{"compound": "third transition state in the aqueous cleavage of the Si-C bond of SiF3-CH3 (a cluster model of a low-k organosilicate) by HF2⁻", "system": "2 further explicit waters, etchant at 1 mol/L, associative path; at this point: Si-C breaks and H transfer", "method": "ωB97M-V/SMD//B3LYP-D4", "Wiberg bond index of the Si–C bond to the leaving group": 0.40, "charge of the central Si in Knizia's intrinsic atomic orbital scheme [e]": 1.97, "IAO-derived partial atomic charge on the C being displaced [e]": -0.95}
{"compound": "first transition state in the aqueous cleavage of the Si-C bond of Si(OH)3-CH2SiH3 (a cluster model of SiC or SiCO) by HF", "system": "1 further explicit water, etchant at 1 mol/L, dissociative path; at this point: Si-C breaks and 2 H transfers", "method": "ωB97M-V/SMD//B3LYP-D4", "Wiberg bond index of the Si–C bond to the leaving group": 0.48, "charge of the central Si in Knizia's intrinsic atomic orbital scheme [e]": 1.94, "IAO-derived partial atomic charge on the C being displaced [e]": -1.09}
{"compound": "the second intermediate in the aqueous cleavage of the Si-C bond of SiF3-CH3 (a cluster model of a low-k organosilicate) by F⁻ with NH4⁺", "system": "3 further explicit waters, etchant at 1 mol/L, its parts already together, associative path; at this point: adduct", "method": "ωB97M-V/SMD//B3LYP-D4", "Wiberg bond index of the Si–C bond to the leaving group": 0.73, "charge of the central Si in Knizia's intrinsic atomic orbital scheme [e]": 1.89, "IAO-derived partial atomic charge on the C being displaced [e]": -0.92, "new-bond Si–O Wiberg index": 0.31}
{"compound": "first transition state in the aqueous cleavage of the Si-C bond of Si(OH)3-CH2CH2SiH3 (a cluster model of SiC or SiCO) by HF", "system": "3 further explicit waters, etchant at 1 mol/L, associative path; at this point: Si-F forms and H transfer", "method": "ωB97M-V/SMD//B3LYP-D4", "Wiberg bond index of the Si–C bond to the leaving group": 0.75, "charge of the central Si in Knizia's intrinsic atomic orbital scheme [e]": 1.81, "IAO-derived partial atomic charge on the C being displaced [e]": -0.72, "Wiberg bond index of the forming Si–F bond": 0.26}
{"compound": "the intermediate in the aqueous cleavage of the Si-C bond of Si(OH)3-CH2Cl (a cluster model of a low-k film, as made or after a plasma) by OH⁻", "system": "3 further explicit waters, etchant at 1 mol/L, associative path; at this point: adduct", "method": "ωB97M-V/SMD//B3LYP-D4", "Wiberg bond index of the Si–C bond to the leaving group": 0.64, "charge of the central Si in Knizia's intrinsic atomic orbital scheme [e]": 1.77, "IAO-derived partial atomic charge on the C being displaced [e]": -0.69}
{"compound": "first transition state in the aqueous cleavage of the Si-C bond of Si(OH)3-CH3 (a cluster model of a low-k organosilicate) by water", "system": "3 further explicit waters, in pure water, associative path; at this point: Si-O forms and 2 H transfers", "method": "ωB97M-V/SMD//B3LYP-D4", "Wiberg bond index of the Si–C bond to the leaving group": 0.77, "charge of the central Si in Knizia's intrinsic atomic orbital scheme [e]": 1.77, "IAO-derived partial atomic charge on the C being displaced [e]": -0.92, "Wiberg bond index of the forming Si–O bond": 0.47}
{"compound": "second transition state in the aqueous cleavage of the Si-C bond of Si(CH2SiH3)2F-CH2SiH3 (a cluster model of SiC or SiCO) by F⁻", "system": "3 further explicit waters, etchant at 1 mol/L, associative path; at this point: Si-C breaks and 2 H transfers", "method": "ωB97M-V/SMD//B3LYP-D4", "Wiberg bond index of the Si–C bond to the leaving group": 0.13, "charge of the central Si in Knizia's intrinsic atomic orbital scheme [e]": 1.77, "IAO-derived partial atomic charge on the C being displaced [e]": -1.20}
{"compound": "third transition state in the aqueous cleavage of the Si-C bond of SiF3-CH(SiH3)2 (a cluster model of SiC or SiCO) by HF2⁻", "system": "3 further explicit waters, etchant at 1 mol/L, associative path; at this point: Si-C breaks and 3 H transfers", "method": "ωB97M-V/SMD//B3LYP-D4", "Wiberg bond index of the Si–C bond to the leaving group": 0.24, "charge of the central Si in Knizia's intrinsic atomic orbital scheme [e]": 2.01, "IAO-derived partial atomic charge on the C being displaced [e]": -1.33}
{"compound": "the intermediate in the aqueous oxidation of the Si-C bond of Si(OSiH3)3-CH3 (a cluster model of a low-k organosilicate) by HO2⁻", "system": "3 further explicit waters, etchant at 1 mol/L, multistep oxidation; at this point: adduct", "method": "ωB97M-V/SMD//B3LYP-D4", "Wiberg bond index of the Si–C bond to the leaving group": 0.77, "charge of the central Si in Knizia's intrinsic atomic orbital scheme [e]": 1.74, "IAO-derived partial atomic charge on the C being displaced [e]": -0.90}
{"compound": "intermediate in the aqueous cleavage of the Si-C bond of Si(OH)2F-CH2SiH3 (a cluster model of SiC or SiCO) by F⁻", "system": "3 further explicit waters, etchant at 1 mol/L, associative path; at this point: adduct", "method": "ωB97M-V/SMD//B3LYP-D4", "Wiberg bond index of the Si–C bond to the leaving group": 0.73, "charge of the central Si in Knizia's intrinsic atomic orbital scheme [e]": 1.86, "IAO-derived partial atomic charge on the C being displaced [e]": -1.12}
{"compound": "intermediate in the aqueous oxidation of the Si-C bond of Si(OH)3-CH2SiH3 (a cluster model of SiC or SiCO) by H2O2", "system": "3 further explicit waters, etchant at 1 mol/L, multistep oxidation; at this point: adduct", "method": "ωB97M-V/SMD//B3LYP-D4", "Wiberg bond index of the Si–C bond to the leaving group": 0.73, "charge of the central Si in Knizia's intrinsic atomic orbital scheme [e]": 1.77, "IAO-derived partial atomic charge on the C being displaced [e]": -1.11}
{"compound": "first transition state in the aqueous cleavage of the Si-C bond of Si(OH)3-CH2SiH3 (a cluster model of SiC or SiCO) by F⁻", "system": "3 further explicit waters, etchant at 1 mol/L, associative path; at this point: Si-F forms", "method": "ωB97M-V/SMD//B3LYP-D4", "Wiberg bond index of the Si–C bond to the leaving group": 0.75, "charge of the central Si in Knizia's intrinsic atomic orbital scheme [e]": 1.80, "IAO-derived partial atomic charge on the C being displaced [e]": -1.12, "Wiberg bond index of the forming Si–F bond": 0.24}
{"compound": "second transition state in the aqueous cleavage of the Si-C bond of SiF3-CH3 (a cluster model of a low-k organosilicate) by HF2⁻", "system": "3 further explicit waters, etchant at 1 mol/L, associative path; at this point: Si-F forms and H transfer", "method": "ωB97M-V/SMD//B3LYP-D4", "Wiberg bond index of the Si–C bond to the leaving group": 0.73, "charge of the central Si in Knizia's intrinsic atomic orbital scheme [e]": 1.92, "IAO-derived partial atomic charge on the C being displaced [e]": -0.94, "Wiberg bond index of the forming Si–F bond": 0.21}
{"compound": "the second transition state in the aqueous cleavage of the Si-C bond of Si(OH)F2-CH3 (a cluster model of a low-k organosilicate) by acid hydrolysis with H3O⁺", "system": "3 further explicit waters, etchant at 1 mol/L, associative path; at this point: Si-C breaks and 3 H transfers", "method": "ωB97M-V/SMD//B3LYP-D4", "Wiberg bond index of the Si–C bond to the leaving group": 0.48, "charge of the central Si in Knizia's intrinsic atomic orbital scheme [e]": 1.95, "IAO-derived partial atomic charge on the C being displaced [e]": -0.90}
{"compound": "third transition state in the aqueous cleavage of the Si-C bond of SiF3-CH3 (a cluster model of a low-k organosilicate) by OH⁻", "system": "4 further explicit waters, etchant at 1 mol/L, associative path; at this point: Si-C breaks and H transfer", "method": "ωB97M-V/SMD//B3LYP-D4", "Wiberg bond index of the Si–C bond to the leaving group": 0.37, "charge of the central Si in Knizia's intrinsic atomic orbital scheme [e]": 1.93, "IAO-derived partial atomic charge on the C being displaced [e]": -0.91}
{"compound": "the second intermediate in the aqueous cleavage of the Si-C bond of SiF-CH2 at a corner of the cage Si4(CH2)6, whose other corners bear H (a cluster model of SiC) by water", "system": "3 further explicit waters, in pure water, associative path; at this point: adduct", "method": "ωB97M-V/SMD//B3LYP-D4", "Wiberg bond index of the Si–C bond to the leaving group": 0.65, "charge of the central Si in Knizia's intrinsic atomic orbital scheme [e]": 1.58, "IAO-derived partial atomic charge on the C being displaced [e]": -1.11, "new-bond Si–O Wiberg index": 0.61}
{"compound": "the first intermediate in the aqueous cleavage of the Si-C bond of SiF3-CH2SiH3 (a cluster model of SiC or SiCO) by water", "system": "3 further explicit waters, in pure water, associative path; at this point: adduct", "method": "ωB97M-V/SMD//B3LYP-D4", "Wiberg bond index of the Si–C bond to the leaving group": 0.76, "charge of the central Si in Knizia's intrinsic atomic orbital scheme [e]": 1.94, "IAO-derived partial atomic charge on the C being displaced [e]": -1.14, "new-bond Si–O Wiberg index": 0.55}
{"compound": "intermediate in the aqueous cleavage of the Si-C bond of Si(OH)3-CH(SiH3)2 (a cluster model of SiC or SiCO) by HF2⁻", "system": "3 further explicit waters, etchant at 1 mol/L, associative path; at this point: adduct", "method": "ωB97M-V/SMD//B3LYP-D4", "Wiberg bond index of the Si–C bond to the leaving group": 0.72, "charge of the central Si in Knizia's intrinsic atomic orbital scheme [e]": 1.80, "IAO-derived partial atomic charge on the C being displaced [e]": -1.28, "new-bond Si–F Wiberg index": 0.44}
{"compound": "intermediate in the aqueous cleavage of the Si-C bond of Si(OH)3-CH3 (a cluster model of a low-k organosilicate) by water", "system": "3 further explicit waters, in pure water, associative path; at this point: adduct", "method": "ωB97M-V/SMD//B3LYP-D4", "Wiberg bond index of the Si–C bond to the leaving group": 0.76, "charge of the central Si in Knizia's intrinsic atomic orbital scheme [e]": 1.78, "IAO-derived partial atomic charge on the C being displaced [e]": -0.92}
{"compound": "fourth transition state in the aqueous cleavage of the Si-C bond of Si(OH)F2-CH3 (a cluster model of a low-k organosilicate) by HF2⁻", "system": "3 further explicit waters, etchant at 1 mol/L, associative path; at this point: Si-C breaks and H transfer", "method": "ωB97M-V/SMD//B3LYP-D4", "Wiberg bond index of the Si–C bond to the leaving group": 0.37, "charge of the central Si in Knizia's intrinsic atomic orbital scheme [e]": 1.97, "IAO-derived partial atomic charge on the C being displaced [e]": -0.91}
{"compound": "second transition state in the aqueous cleavage of the Si-C bond of Si(OH)3-CH2SiH3 (a cluster model of SiC or SiCO) by HF", "system": "3 further explicit waters, etchant at 1 mol/L, dissociative path; at this point: Si-C breaks and H transfer", "method": "ωB97M-V/SMD//B3LYP-D4", "Wiberg bond index of the Si–C bond to the leaving group": 0.05, "charge of the central Si in Knizia's intrinsic atomic orbital scheme [e]": 1.95, "IAO-derived partial atomic charge on the C being displaced [e]": -0.90}
{"compound": "SiF3-CH2CH2SiH3 dissolved in water", "system": "before any attack on the bond shown by the dash", "method": "ωB97M-V/SMD//B3LYP-D4", "Wiberg bond index of the Si–C bond to the leaving group": 0.82, "charge of the central Si in Knizia's intrinsic atomic orbital scheme [e]": 2.04, "IAO-derived partial atomic charge on the C being displaced [e]": -0.77, "HOMO energy [eV]": -10.532, "lowest virtual orbital energy εL (possibly a diffuse state) [eV]": 0.855}
{"compound": "first transition state in the aqueous cleavage of the Si-C bond of Si(OH)2F-CH2SiH3 (a cluster model of SiC or SiCO) by F⁻", "system": "3 further explicit waters, etchant at 1 mol/L, associative path; at this point: Si-F forms", "method": "ωB97M-V/SMD//B3LYP-D4", "Wiberg bond index of the Si–C bond to the leaving group": 0.76, "charge of the central Si in Knizia's intrinsic atomic orbital scheme [e]": 1.87, "IAO-derived partial atomic charge on the C being displaced [e]": -1.13, "Wiberg bond index of the forming Si–F bond": 0.16}
{"compound": "intermediate in the aqueous cleavage of the Si-C bond of Si(OH)3-CH2SiH3 (a cluster model of SiC or SiCO) by HF2⁻", "system": "3 further explicit waters, etchant at 1 mol/L, associative path; at this point: adduct", "method": "ωB97M-V/SMD//B3LYP-D4", "Wiberg bond index of the Si–C bond to the leaving group": 0.75, "charge of the central Si in Knizia's intrinsic atomic orbital scheme [e]": 1.81, "IAO-derived partial atomic charge on the C being displaced [e]": -1.12, "new-bond Si–F Wiberg index": 0.43}
{"compound": "first transition state in the aqueous cleavage of the Si-C bond of Si(OH)2F-CH3 (a cluster model of a low-k organosilicate) by OH⁻", "system": "3 further explicit waters, etchant at 1 mol/L, associative path; at this point: Si-O forms and H transfer", "method": "ωB97M-V/SMD//B3LYP-D4", "Wiberg bond index of the Si–C bond to the leaving group": 0.78, "charge of the central Si in Knizia's intrinsic atomic orbital scheme [e]": 1.86, "IAO-derived partial atomic charge on the C being displaced [e]": -0.94, "Wiberg bond index of the forming Si–O bond": 0.17}
{"compound": "the second transition state in the aqueous cleavage of the Si-C bond of Si(OH)3-C≡CH (a cluster model of a low-k film, as made or after a plasma) by HF2⁻", "system": "3 further explicit waters, etchant at 1 mol/L, associative path; at this point: Si-C breaks", "method": "ωB97M-V/SMD//B3LYP-D4", "Wiberg bond index of the Si–C bond to the leaving group": 0.20, "charge of the central Si in Knizia's intrinsic atomic orbital scheme [e]": 1.93, "IAO-derived partial atomic charge on the C being displaced [e]": -0.56}
{"compound": "the first transition state in the aqueous cleavage of the Si-C bond of Si(OH)3-CH3 (a cluster model of a low-k organosilicate) by HF", "system": "3 further explicit waters, etchant at 1 mol/L, associative path; at this point: Si-F forms and H transfer", "method": "ωB97M-V/SMD//B3LYP-D4", "Wiberg bond index of the Si–C bond to the leaving group": 0.80, "charge of the central Si in Knizia's intrinsic atomic orbital scheme [e]": 1.82, "IAO-derived partial atomic charge on the C being displaced [e]": -0.92, "Wiberg bond index of the forming Si–F bond": 0.20}
{"compound": "second transition state in the aqueous cleavage of the Si-C bond of SiF3-CH(SiH3)2 (a cluster model of SiC or SiCO) by HF2⁻", "system": "3 further explicit waters, etchant at 1 mol/L, associative path; at this point: Si-F forms and H transfer", "method": "ωB97M-V/SMD//B3LYP-D4", "Wiberg bond index of the Si–C bond to the leaving group": 0.68, "charge of the central Si in Knizia's intrinsic atomic orbital scheme [e]": 1.92, "IAO-derived partial atomic charge on the C being displaced [e]": -1.30, "Wiberg bond index of the forming Si–F bond": 0.20}
{"compound": "intermediate in the aqueous cleavage of the Si-C bond of Si(OH)F2-CH3 (a cluster model of a low-k organosilicate) by OH⁻", "system": "3 further explicit waters, etchant at 1 mol/L, associative path; at this point: adduct", "method": "ωB97M-V/SMD//B3LYP-D4", "Wiberg bond index of the Si–C bond to the leaving group": 0.76, "charge of the central Si in Knizia's intrinsic atomic orbital scheme [e]": 1.86, "IAO-derived partial atomic charge on the C being displaced [e]": -0.94}
{"compound": "second transition state in the aqueous cleavage of the Si-C bond of SiF3-CH3 (a cluster model of a low-k organosilicate) by HF", "system": "4 further explicit waters, etchant at 1 mol/L, associative path; at this point: Si-O forms, Si-C breaks and 2 H transfers", "method": "ωB97M-V/SMD//B3LYP-D4", "Wiberg bond index of the Si–C bond to the leaving group": 0.43, "charge of the central Si in Knizia's intrinsic atomic orbital scheme [e]": 2.04, "IAO-derived partial atomic charge on the C being displaced [e]": -0.86}
{"compound": "the first intermediate in the aqueous cleavage of the Si-C bond of Si(OH)3-CH2SiH3 (a cluster model of SiC or SiCO) by acid hydrolysis with H3O⁺", "system": "2 further explicit waters, etchant at 1 mol/L, dissociative path; at this point: with the bond whole", "method": "ωB97M-V/SMD//B3LYP-D4", "Wiberg bond index of the Si–C bond to the leaving group": 0.26, "charge of the central Si in Knizia's intrinsic atomic orbital scheme [e]": 1.97, "IAO-derived partial atomic charge on the C being displaced [e]": -0.99}
{"compound": "second intermediate along the pathway by which HF breaks the Si–C bond of Si(NH2)3-CH2SiH3 (a cluster representing SiCN) in water", "system": "3 further explicit waters, etchant at 1 mol/L, associative path; at this point: adduct", "method": "ωB97M-V/SMD//B3LYP-D4", "Wiberg bond index of the Si–C bond to the leaving group": 0.69, "charge of the central Si in Knizia's intrinsic atomic orbital scheme [e]": 1.69, "IAO-derived partial atomic charge on the C being displaced [e]": -1.09}